Simulation summary

r2SCAN meta-GGA run on monoclinic potassium tetratungstate [C2] finished: maximum electromechanical coupling coefficient k_t² = 48.7 %, d_33,max = 33.5 pC/N, highest longitudinal piezoelectric stress constant = 4.40 C m⁻², max. clamped-film piezoelectric constant e31,f = 1.76 C m⁻², largest g_33 over all crystal orientations = 120.9 mV m/N, (e31,f²/ε)_max = 12.8 GPa
r2SCAN meta-GGA run on tetragonal ScCoAl5 [P4/mmm] finished: ρ_ph(300 K) along the best-conducting direction (r2SCAN) = 8.69 uOhm cm, ρ_max/ρ_min over crystal directions in r2SCAN = 2.39, phonon-limited resistivity at 77 K from the Ziman formula (r2SCAN) = 0.89 uOhm cm, r2SCAN phonon-limited TCR at 300 K = 0.41 % per K, τ_Drude (300 K, r2SCAN) = 23.4 fs, Drude plasma frequency calculated with r2SCAN = 4.41 eV
r2SCAN meta-GGA run on cubic ordered LiBa0.75Sr0.25F3 [Im-3m] finished: static dielectric constant ε_0 = 15.9
r2SCAN meta-GGA run on tetragonal YRu2Si2 [I4/mmm] finished: enthalpy of formation = -0.97 eV per atom
r2SCAN meta-GGA run on monoclinic NaZnNi2O4 [C2/m] finished: cell volume per atom = 9.5 Å^3/atom
r2SCAN meta-GGA run on NaAsF6 [P312] finished: cell volume per atom = 13.3 Å^3/atom
isotropic Eliashberg theory in PBEsol run on cubic ZrCu4Ag [F-43m] finished: isotropic Eliashberg T_c = 1.0 K
PET-OMAD, anharmonic (SCPH) (on a structure that the potential relaxed and DFT didn't) run on rhombohedral BiInTe2 [R-3m], temperature: 300 finished: lowest static phonon frequency in the supercell at 300 K (SCPH, machine-learned potential) = 20 cm⁻¹, static ω of the softest cell-doubling phonon (T = 300 K, SCPH, ML potential) = 30 cm⁻¹, static ω(Γ) of the lowest optical mode, if IR-active, at T = 300 K (SCPH, MLIP) = 58 cm⁻¹, anharmonicity measure σ^A at 300 K (SCPH, MLIP) = 0.33, MLIP-based SCPH lattice vibrational free energy at 300 K = -84.8 meV atom⁻¹, temperature above which the structure is dynamically stable by SCPH with a machine-learning interatomic potential = 0.0 K
r²SCAN+rVV10 run on Sr2SnSe4 [I-42d] finished: computed bandgap = 1.95 eV
r2SCAN meta-GGA run on NaAlMoO5 [Cc] finished: volumetric mass density = 3.75 g cm⁻³, formation energy ΔE_cp relative to the most competing phases = 74 meV atom⁻¹, atomisation energy per atom = 5.54 eV per atom
r²SCAN+rVV10 run on BiOI [Pnma] finished: lowest optical phonon frequency at Γ = 30 cm⁻¹, highest zone-centre vibrational frequency including the LO shift = 550 cm⁻¹
r2SCAN meta-GGA run on Pr2Os3B5 [C2] finished: cell volume per atom = 14.1 Å^3/atom
r²SCAN+rVV10 run on orthorhombic ordered Cs0.2Rb0.4K0.4F [Immm] (remark: without LO-TO splitting) finished: top zone-centre optical mode = 284 cm⁻¹
r2SCAN meta-GGA run on tetragonal Ta2OsPtSn2 [I-42d] finished: enthalpy of formation = -0.44 eV per atom
r2SCAN meta-GGA run on hexagonal ErScO3 [P63cm] finished: shear modulus = 79 GPa, Young's modulus (Y) = 204 GPa
r²SCAN+rVV10 run on NaLaMgH6 [P3] finished: net magnetic moment μ = 0.00 μB per atom
r²SCAN+rVV10 run on TlSbO2 [C2/c] (remark: without LO-TO splitting) finished: top zone-centre optical mode = 606 cm⁻¹
r2SCAN meta-GGA run on tetragonal PdCuH2 [P4/mmm] finished: enthalpy of formation = 0.04 eV per atom
r²SCAN, from the optical spectrum run on Sr2GaSi3 [P-6m2] finished: plasma frequency ω_p of the free electrons = 4.67 eV
r2SCAN meta-GGA run on cubic BeAl7 [Fm-3m] finished: net magnetic moment μ = 0.00 μB per atom
r²SCAN, initial state alone run on monoclinic ScO(OH)·H2O [P21], element: O finished: mean initial-state O 1s core-level binding energy = 526.46 eV, maximum O 1s BE difference between sites (initial-state estimate) = 1.16 eV
r2SCAN meta-GGA run on orthorhombic RbKPdO2 [Imm2] finished: cell volume per atom = 17.1 Å^3/atom
r2SCAN meta-GGA run on MgCdPb [P4mm] finished: cell volume per atom = 24.5 Å^3/atom
r²SCAN+rVV10 run on rhombohedral strontium plumbate [R3c] finished: volumetric mass density = 7.73 g cm⁻³, atomisation energy per atom = 4.70 eV per atom [experiment: SrPbO3 (perovskite, Pnma): density = 7.828 g/cm³ (from unit-cell volume)]
r2SCAN meta-GGA run on trigonal AcGaSiH [P3m1] finished: net magnetic moment μ = 0.00 μB per atom
r²SCAN+rVV10 run on hexagonal KCuSe [P63/mmc] finished: computed Kane energy at the minimum direct band gap = 3.73 eV
Boltzmann equation in PET-MAD, on a structure that the potential relaxed and DFT didn't run on rhombohedral La2TeF4 [R-3m], temperature: 300 finished: κ_C/(κ_P + κ_C) at 300 K (phonon BTE, ML potential) = 10 %, fractional four-phonon scattering rate Γ_4/Γ_tot of heat-carrying phonons at 300 K from the Boltzmann transport equation (BTE) using an ML interatomic potential = 8 %
r2SCAN meta-GGA run on orthorhombic CeRuC2 [Cmcm] finished: volumetric mass density = 8.24 g cm⁻³, formation energy ΔE_cp relative to the most competing phases = -47 meV atom⁻¹, atomisation energy per atom = 6.68 eV per atom, density of states at the Fermi level = 0.50 per eV per atom
r2SCAN meta-GGA run on orthorhombic LiYCu2Al2 [Cmmm] finished: enthalpy of formation = -0.35 eV per atom
HSE06 hybrid DFT run on monoclinic W2MoS6 [Cm] finished: computed bandgap = 1.47 eV
r2SCAN meta-GGA run on Pt3Sb2 [Ibam] finished: energy width of the hyperbolic regime = 0.00 eV, chroma in the L*a*b* color space = 4, perceptual lightness L* = 78, redness (a*) = 1, b* color value (+ yellow, − blue) = 3, minimum plasma energy over polarizations = 3.68 eV
a learned potential, on a structure that the potential relaxed and DFT didn't run on hexagonal BaAg2Sn3 [P6/mmm] finished: MLIP-relaxed volume (no DFT relaxation) = 26.00 Å^3/atom, formation energy from a machine-learning potential on its own relaxed structure without DFT relaxation = -0.312 eV per atom, energy relative to competing phases from a machine-learning potential, on a geometry optimized with the potential but not with DFT = 75 meV atom⁻¹